Simulation summary

wurtzite-phase Al0.67Sc0.33N (0001) layer between two grounded Ti-terminated TiN (111) contacts, 8 cation planes thick, ordered alloy with zigzag chains of the rarer cation, rock-salt TiN strained to fit the film, abrupt single-domain model, with Al in place of all the outermost cations at its top interface, polarized away from the top interface by r2SCAN+rVV10 (remark: not checked against measurements; the electrode is strained by up to 5.6%) -> out-of-plane electric field in the film (negative when opposite to the polarization) 6.3 MV/cm
gaseous GeMe3(vinyl), name: trimethyl(vinyl)germane by G0W0@ωB97X-D3(BJ)//ωB97X-D3(BJ) -> vertical ionization energy from occupied level 7 (counted from the HOMO, degenerate levels as one) 14.5 eV, vertical ionization energy from occupied level 8 (counted from the HOMO, degenerate levels as one) 15.2 eV, vertical ionization energy from occupied level 9 (counted from the HOMO, degenerate levels as one) 16.4 eV, vertical ionization energy from occupied level 10 (counted from the HOMO, degenerate levels as one) 18.9 eV
amorphous gallium-zinc oxide (2:1 Ga:Zn), O atom (bonded to 2 Ga and 1 Zn; 2.72 Å from the defect) at an O vacancy holding one H (charge -1; as H on metal; the missing O was bonded to 2 Ga and 2 Zn; nearest metals Ga at 1.8 Å, Zn at 2.1 Å, Zn at 2.1 Å, Ga at 2.4 Å and Ga at 3.3 Å) by LAK on r2SCAN geometries (remark: such values missed their lab check; a learned potential made the glass; metals trap two of the electrons; includes a lasting rearrangement of the glass) -> C_Q (e²qQ/h) of ¹⁷O 4.79 MHz
diamond(111), with one H on each top C atom, after replacing 9.1 H per nm² by Cl, removal of one surface atom as CCl2(g), 0.88 nm² cell by rev-vdW-DF2//r2SCAN+rVV10 (remark: not checked against measurements; an upper bound) -> lowest removal energy found among the sites, with any ligands supplied by the surface 7.28 eV
dipalladium silicide (Pd2Si) [P-62m, No. 189], diffusion of interstitial Na by r2SCAN -> sodium Bader net charge in the minimum-energy state 0.76 e, m_Na, lowest-energy state 0 Bohr magnetons, ΔV_rel (ground state) 20.6 Å³, shortest Na–Pd interatomic distance in the most stable configuration 2.56 Å, shortest Na–Si interatomic distance in the most stable configuration 2.75 Å
Si0.5Ge0.5(100)-(2×1), with one Cl on each dimer atom, Mo atom (in Cl2MoO2; bonded to 2 O and 2 Cl, and to Cl of the surface) of reacted MoO2Cl2 (turned into Cl3MoO2 (with Cl from the slab, on Si)), coverage 0.82 per nm² by HSE06 ΔSCF on r2SCAN+rVV10 geometries (remark: its lab check passed, but had no case like this; one random arrangement of the alloy; its calibration, in a metal, may not carry over; other products may be lower; less sure, as electrons probably drifted into a level that the hole pulls down; functionals disagree widely; less sure for a transition metal in a compound) -> Mo 3d5/2 BE (vs. E_vac of the adsorbate-free surface, one-point calibration to experiment) 237.80 eV
Cu2O(111) (bare), band of the Hf-Cl stretch of Cl bonded to Hf (mixed with the Cu-O stretch of O bonded to three Cu and Hf; one mode per cell) at the reacting site after the step HfCl4 → HfCl3* + Cl*, 1.2 nm² cell by rev-vdW-DF2 (remark: not checked against measurements; another termination may be more stable; the product may have lower forms; less sure, as it couples to atoms that were held) -> surface-normal component of the infrared intensity per cell 25 km/mol
near-interface N vacancy in HfO2/GaN(0001), 1.5 Å into the GaN from interface 1, the Ga face, (0001), of GaN against HfO2, total charge +2, reaction: H in the N vacancy → the vacancy + H on a nearby anion by HSE06 (remark: one path at one site in one model; an end point may not be fully relaxed; the path dips below its start; the reactants have a lower arrangement; the products have a lower arrangement; not checked against measurements) -> total-energy change from initial to final state 1.09 eV
clean Ir(111) surface, band of the skeletal bend at CH bonded to two C and Pt (mixed with the skeletal bend at C bonded to three C; the lower in wavenumber of 2 such; 2 modes per cell) at the reacting site after the step Pt(MeCp)Me3 → Pt(MeCp)Me2* + Me*, 1.0 nm² cell by rev-vdW-DF2 (remark: such values missed their lab check in r2SCAN+rVV10; other bonds also changed, which the equation doesn't show; the product may have lower forms) -> harmonic freq. (intensity-weighted avg.) 306 cm-1
a single W adatom on one layer of pseudomorphic Pd on Cu(100) by transition-state theory on RPBE (remark: not checked against measurements; the search for paths was incomplete; a lower route may have been missed; the adatom is metastable, as it's lower once it enters or rearranges the surface; the adatom is partly embedded, or the surface buckles under it; probably depends on the cell's size; the added element's arrangement is assumed; the prefactor is assumed, and may be tenfold off) -> jump rate per path along the easiest diffusion direction at 25 °C 89000 s⁻¹, jump rate per path along the easiest diffusion direction at 100 °C 4.2e+06 s⁻¹, jump rate per path along the easiest diffusion direction at 250 °C 3.7e+08 s⁻¹, jump rate per path along the easiest diffusion direction at 400 °C 4.7e+09 s⁻¹
amorphous gallium-zinc oxide (5:1 Ga:Zn), O atom (bonded to 3 Ga; 3.56 Å from the defect) at an O vacancy (charge +2; the missing O was bonded to 3 Ga; nearest metals Ga at 1.8 Å, Ga at 1.9 Å, Ga at 2.6 Å, Ga at 3.2 Å and Ga at 3.3 Å) by r2SCAN (remark: not checked against measurements; a learned potential made the glass; includes a lasting rearrangement of the glass; without the cell's charged background, about 0.2 eV higher per unit of positive charge; with the core hole its sign may differ) -> initial-state chemical shift of the O 1s binding energy from its mean in the defect-free film 0.46 eV, initial-state ΔBE(O 1s) vs. the same atom without the defect 0.71 eV
bixbyite In2O3 [Ia-3], Ti on In's site next to Zn on In's site, charge +1, spin 1/2, on the In site with 6 O at a mean 2.19 Å and the In site with 6 O at a mean 2.19 Å, about C1 symmetry, nucleus: Zn with 4 O at 1.98 to 2.13 Å, part of the defect, 2.68 Å from the atom with the most spin by r2SCAN on HSE06 geometries (remark: a lower, rearranged state exists; the isotropic part lacks core polarization) -> isotropic hyperfine coupling constant of ⁶⁷Zn -17.1 MHz, axial hyperfine parameter b(⁶⁷Zn) (where A∥ = a + 2b) 1.99 MHz
a-SiO2 (4.1 OH/nm²), band of the C-H stretch of CH bonded to two C and Hf (5 modes per cell) at the reacting site before the step O-H* + (O)2Hf(C5H5)(NMe2)* → (O)3Hf(C5H5)* + HNMe2 (earlier: HfCp(NMe2)3 binds at O-H and loses NMe2 as HNMe2, then the grafted group loses NMe2 as HNMe2 to another O-H), 1.5 nm² cell by rev-vdW-DF2 (remark: such values missed their lab check in r2SCAN+rVV10; one small patch, and a learned potential made the glass) -> harmonic freq. (intensity-weighted avg.) 3136 cm-1
vanadium(III) nitride (VN) [P-6m2, No. 187], Be diffusion by exchange with a vacancy, on N's site, paired with a vacancy of N, rich limits set by the pure elements or spontaneous vacancies, ignoring other compounds by r2SCAN (remark: this method missed its lab check; a structure wasn't relaxed in its final electronic state; diffusion in real samples may be far faster) -> Ea for diffusion, equilibrium cv, V-rich 3.17 eV, Ea for diffusion, equilibrium cv, N-rich 5.87 eV
ferroelectric orthorhombic hafnium dioxide, Y replacing Hf (Y_Hf), charge +1, spin 1, about C1 symmetry, nucleus: O with 2 Hf at 2.02 to 2.12 Å and 1 Y at 2.41 Å, 2.33 Å from the atom with the most spin by HSE06 (remark: a lower, rearranged state exists; the defect's images may have set the spin's place; the electron may be partly the host's own) -> a_iso(¹⁷O) -21.4 MHz, anisotropic ¹⁷O hyperfine coupling constant b (A∥ = a + 2b) -29.8 MHz, e²qQ/h for ¹⁷O -6.15 MHz, nuclear quadrupole coupling asymmetry η 0.47, net unpaired spin inside the atomic Voronoi polyhedron 0.372 electrons, net s-electron spin within the atom's projector augmented-wave sphere 0.008 electrons
diffusion of the interstitial F along the coincidence interface of Al3Sc(111) with Ti-terminated TiN(111), matched at 1:4 surface cells, rotated by 0°, TiN strained by -3.4% and -3.4% by PBEsol (remark: the same calculation in r2SCAN missed its lab check; an idealized interface) -> E_segr vs the same defect in bulk Al3Sc (<0 = bound) -0.54 eV